Calculated properties

* Ni diffusion along the Σ5 (210)[001] symmetric tilt grain boundary in fcc Cu: GGA-PBEsol (remark: the same calculation in r2SCAN missed its lab check) migration barrier of the pair of substitutional Ni and a vacancy on Cu sites (along [1-20]) 0.49 eV, migration barrier of the Ni interstitial or interstitialcy (along [001]) 0.68 eV, migration barrier of the Ni interstitial or interstitialcy (along [1-20]) 1.00 eV